Simulation summary

* ordered Sn₀.₃₇₅Ge₀.₆₂₅ in P4̄3m, No. 215: WC (remark: doubtful: it includes the strain energy of another functional's geometry) alloy formation energy referenced to the Fd3̄m phases of germanium and tin 29.24 meV/atom